Calculated properties

formula	system	functional	remark	local s spin magnetization inside the PAW sphere [electrons]	p-electron spin moment of the atom within its PAW sphere [electrons]
amorphous InGaZnO4	O atom (neighbours Ga at 1.90 Å (which has 5 O), Ga at 1.94 Å (5 O), Ga at 2.07 Å (5 O), In at 2.17 Å (5 O); 2.34 Å from the defect) at an O vacancy with one H 2.9 Å away (charge 0; as H on metal; the missing O was bonded to 3 In and 1 Ga; the metals nearest to the vacant site are In at 1.8 Å, In at 2.2 Å, Ga at 2.2 Å, In at 3.4 Å and In at 3.6 Å)	HSE06 on r2SCAN geometries	a learned potential made the glass; it may ionize in a larger cell; this form is never the stable one in HSE06	0.008	0.044